Ba5Sr4 in I4/mmm | r²SCAN | states at the Fermi level: 1.01 per eV per atom
Au$_{15}$Ag$_{2}$Ca$_{2}$ in R$\bar{3}$m | r²SCAN | volume: 19.6 Å³/atom
MnCuBaS$_{3}$ in Cmcm | HSE06 | calculated gap of one spin: 2.23 eV
VCaF$_{6}$ in C2/m | r2SCAN+U | formation energy: -3.49 eV/atom